Calculations on inward diffusion of N at the Sc-terminated ScSi(010) surface (axes c < a < b, the most weakly bound atom of an adsorbed layer of 10.3 N atoms/nm² (6 per cell), with the others left on the surface, from its most stable site up to 2.15 Å deep to that 2.15 to 4.3 Å deep) with BEEF-vdW on rescaled rev-vdW-DF2 geometries (remark: not checked against measurements) yield a ZPE-uncorrected overall barrier of 1.28 eV.
Calculations on the reaction OH* + aniline → NHPh* + H2O (surface group's replacement) on hydroxylated bixbyite In2O3(111), with 3.4 bridging OH per nm² (1.78 nm² cell) with HSE06-D3(BJ)//r²SCAN+rVV10 (remark: not checked against measurements; a higher saddle may lie on the way; the path ends above the lowest product, and the step's own rise may be far lower; the product isn't quite the equation's) yield an overall kinetic barrier for reaction and desorption (largest cumulative climb between any state and a later one) of 1.93 eV.
With ωB97M-V//r²SCAN+rVV10, we obtain for the reaction O-H* + Ta(NMe2)5 → O-Ta(NMe2)4* + HNMe2 (first ligand exchange) on hydroxylated monoclinic HfO2(001), with 7.6 bridging OH per nm² (1.06 nm² cell) (remark: r2SCAN+rVV10 missed its lab check on barriers; the path ends above the lowest product, and the step's own rise may be far lower) an overall kinetic barrier for reaction and desorption (largest cumulative climb between any state and a later one) of 0.23 eV.
Calculations on the reaction O-AlMeCl* + OH → O-AlMe(OH)* + Cl (ligand's substitution by a radical; following O-H* + AlMe2Cl → O-AlMeCl* + CH4; the grafted Al is bonded to one O and one OH of the surface) on α-cristobalite SiO<sub>2</sub>(101) with 4.9 single Si-OH groups per nm² (1.63 nm² simulation cell) with RPBE//r²SCAN+rVV10 (remark: not checked against measurements; no saddle was found) yield an overall kinetic barrier for reaction and desorption (largest cumulative climb between any state and a later one) of 0.19 eV.
Calculations on diffusion of subsurface N toward the Ru(10-10) surface (3 N adatoms per cell (4.3 per nm²), the least tightly bound one going from its lowest-energy absorbed state 2.15–4.3 Å deep to the lowest-energy one up to 2.15 Å deep, the rest staying on the surface) with rev-vdW-DF2 (remark: not checked against measurements) yield a ZPE-uncorrected overall barrier of 1.33 eV, a zero-point energy (ZPE) contribution to the activation barrier of 0 eV and an attempt frequency ν<sub>0</sub> (T = 300 °C) of 5.9e+12 s⁻¹.
Calculations on F in-diffusion at Al-terminated NiAl(100) (most weakly bound F adatom at a coverage of 4.5 atoms/nm² (3 per cell), the rest remaining adsorbed, from its most stable surface site to its most stable subsurface site within 2.15 Å of the surface) with rev-vdW-DF2 (remark: not checked against measurements; metastable, as a structure with another adatom moved lies lower; the saddle leads to a state with another adatom moved) yield a ZPE-uncorrected overall barrier of 4.30 eV, a zero-point energy (ZPE) contribution to the activation barrier of -0.02 eV and an attempt frequency ν<sub>0</sub> (T = 300 °C) of 5.8e+12 s⁻¹.
With r²SCAN+rVV10 on rescaled rev-vdW-DF2 geometries, we obtain for inward diffusion of N at the stepped Ir(211) surface (the most weakly bound atom of an adsorbed layer of 5.5 N atoms/nm² (4 per cell), with the others left on the surface, from its most stable site on the surface to that up to 2.15 Å deep) (remark: not checked against measurements; metastable, as a structure with two adatoms bonded lies lower) a ZPE-uncorrected overall barrier of 2.13 eV.
With r²SCAN+rVV10, we obtain for the ligand transfer F* + SiCl(CH3)3 → Cl* + SiF(CH3)3, which hands Cl to a top Zr atom (originally bonded to 5 F and 3 O) on fluorine-terminated m-ZrO<sub>2</sub>(-111) with a F surface density of 18.0 nm⁻² (in-plane supercell area: 1.33 nm2) (remark: this method missed its lab check on barriers; a lower path may exist; other bonds change too; the product has a lower form; the starting site has a lower form; the surface is metastable, as it has a lower form) an overall barrier height with desorption, max(E<sub>j</sub> − E<sub>i</sub>) for state j after state i of 1.41 eV.
With RPBE on rescaled rev-vdW-DF2 geometries, we obtain for outward diffusion of N at the stepped Rh(211) surface (1.4 N atoms/nm², from its most stable site 2.15 to 4.3 Å deep to that up to 2.15 Å deep) (remark: the same calculation in rev-vdW-DF2 missed its lab check) a ZPE-uncorrected overall barrier of 1.07 eV.
With RPBE//r²SCAN+rVV10, we obtain for the reaction N-Ta(NtBu)(NEt2)2* + H → N-Ta(NtBu)(NEt2)(NEtCHMe)* + H2 (hydrogen abstraction by a radical; following N-H* + Ta(NtBu)(NEt2)3 → N-Ta(NtBu)(NEt2)2* + HNEt2; the grafted Ta is bonded to one N of the surface) on θ-TaN(0001), with a full layer of NH in the places of the next N (0.89 nm² simulation cell) (remark: not checked against measurements; its electronic state is in doubt; no saddle was found; the path ends above the lowest product, and the step's own rise may be far lower) an overall kinetic barrier for reaction and desorption (largest cumulative climb between any state and a later one) of 0.00 eV.
With BEEF-vdW on rescaled rev-vdW-DF2 geometries, we obtain for inward migration of atomic fluorine at the (100) surface of molybdenum (from the most stable adsorbed state of F to its most stable absorbed state at depth ≤ 2.15 Å, at 1.3 atoms/nm²) (remark: not checked against measurements) a ZPE-uncorrected overall barrier of 5.69 eV.
With RPBE//r²SCAN+rVV10, we obtain for the reaction O-H* + Zr(NMe2)4 → O-Zr(NMe2)3* + HNMe2 (first ligand exchange) on Si(100)-(2×1) with one Si–OH and one Si–H on every dimer (same-side OH ordering along the row) (computational cell spanning 1.18 nm^2) (remark: r2SCAN+rVV10 missed its lab check on barriers; no saddle was found; other bonds change too; the barrier from the intact adsorbed state is unknown) an overall kinetic barrier (largest E<sub>later</sub> − E<sub>earlier</sub> over all pairs of states, counting desorption) of 0.13 eV.
Calculations on the reaction O-H* + O-Hf(NEtMe)3* → (O)2Hf(NEtMe)2* + HNEtMe (later ligand exchange; following O-H* + Hf(NEtMe)4 → O-Hf(NEtMe)3* + HNEtMe; the grafted Hf is bonded to one O and two OH of the surface) on α-Al<sub>2</sub>O<sub>3</sub>(0001), hydroxylated, 15.3 bridging OH groups/nm² (1.37 nm² simulation cell) with rev-vdW-DF2//r²SCAN+rVV10 (remark: r2SCAN+rVV10 missed its lab check on barriers; the path ends above the lowest product, and the step's own rise may be far lower) yield an overall kinetic barrier for reaction and desorption (largest cumulative climb between any state and a later one) of 0.92 eV.
With ωB97M-V//r²SCAN+rVV10, we obtain for the ligand transfer F* + Hacac → acac* + HF, which hands acac to a top Zn atom (originally bonded to 5 F) on ZnF<sub>2</sub> surface with (110) orientation (in-plane supercell area: 1.65 nm2) (remark: r2SCAN+rVV10 missed its lab check on barriers; a lower path may exist; the product has a lower form) an overall barrier height with desorption, max(E<sub>j</sub> − E<sub>i</sub>) for state j after state i of 1.74 eV.
With RPBE on rescaled rev-vdW-DF2 geometries, we obtain for out-diffusion of H toward the Ni-terminated δ-Ni<sub>2</sub>Si(100) surface (b < a < c setting, least strongly bound H of an adlayer of 9.6 nm⁻² (5/cell), others kept on the surface, most stable subsurface site (≤ 2.15 Å deep) → most stable surface site) (remark: not checked against measurements) a ZPE-uncorrected overall barrier of 0.35 eV.
Calculations on outdiffusion of sulfur at the PtSi(011) surface with Si termination (lattice setting b < a < c, 1.3 × 10¹⁴ S atoms/cm², initial state the most stable site at depth ≤ 2.37 Å, final state the most stable surface site) with RPBE on rescaled rev-vdW-DF2 geometries (remark: not checked against measurements; a host atom moved far off its site; metastable, as a structure with a displaced host atom lies lower; the saddle leads to a state with a displaced host atom) yield a ZPE-uncorrected overall barrier of 0.08 eV.
With RPBE//r²SCAN+rVV10, we obtain for the reaction C2H5* + H* → C2H6(g) (recombinative desorption) at two neighbouring top atoms (N-C2H5 and N-H) on H/GaN(000-1), with the reaction site excluded from the H coverage (θ(H) = 3/4, in-plane cell area 1.05 nm²) (remark: r2SCAN+rVV10 missed its lab check on barriers; a spin crossing wasn't calculated) an overall kinetic barrier for reaction and desorption (largest cumulative climb between any state and a later one) of 3.51 eV.
Calculations on inward diffusion of H at the Si-terminated Mo3Si(110) surface (the most weakly bound atom of an adsorbed layer of 10.3 H atoms/nm² (7 per cell), with the others left on the surface, from its most stable site on the surface to that up to 2.15 Å deep) with RPBE on rescaled rev-vdW-DF2 geometries (remark: not checked against measurements; a lower route may have been missed) yield a ZPE-uncorrected overall barrier of 1.05 eV.
With r²SCAN+rVV10 on rescaled rev-vdW-DF2 geometries, we obtain for diffusion of subsurface P toward the Pt(111) surface (2.1 P atoms/nm², from the most stable subsurface site within 2.15 Å of the surface to the most stable surface site) (remark: not checked against measurements; the highest saddle may be that of a move along the surface) a ZPE-uncorrected overall barrier of 0.46 eV.
Calculations on outward diffusion of hydrogen at the ferromagnetic Co(0001) surface (5 H adatoms per cell (10.5 per nm²), the least tightly bound one going from its lowest-energy absorbed state 2.15–4.3 Å deep to the lowest-energy one up to 2.15 Å deep, the rest staying on the surface) with BEEF-vdW on rescaled rev-vdW-DF2 geometries (remark: not checked against measurements) yield a ZPE-uncorrected overall barrier of 0.61 eV.
Calculations on the ligand transfer F* + Hhfac → hfac* + HF, which hands hfac to a top Li atom (originally bonded to 5 F) on LiF(100) (1.18 nm² cell) with RPBE//r²SCAN+rVV10 (remark: r2SCAN+rVV10 missed its lab check on barriers; a higher saddle may lie on the way; a lower path may exist; no saddle was found; the barrier may be largely the molecule's release from another site; the product has a lower form) yield an overall barrier height with desorption, max(E<sub>j</sub> − E<sub>i</sub>) for state j after state i of 1.64 eV.
Calculations on the etch step (*Ge)2(*GeH)GeH + F2(g) → (*Ge)2(*GeH)GeF + HF(g) (F2 replacing H) on H/Ge(100)-(2×1) with H-Ge-Ge-H dimers (lateral cell size: 1.28 nm²) with HSE06-D3(BJ)//r²SCAN+rVV10 with a CCSD(T) cluster correction (remark: r2SCAN+rVV10 missed its lab check on barriers; a lower path may exist; for an etchant aimed at that atom, though a free one may go elsewhere; no saddle was found; the molecule's second half may instead land elsewhere or escape) yield an overall barrier height (greatest energy of any state above any preceding one, desorption steps included) of 0.16 eV.
Calculations on inward diffusion of S at the Cu(100) surface (1.7 S atoms/nm², from its most stable site on the surface to that 2.15 to 4.3 Å deep) with RPBE on rescaled rev-vdW-DF2 geometries (remark: not checked against measurements; the saddle leads to a state with a displaced host atom) yield a ZPE-uncorrected overall barrier of 4.00 eV.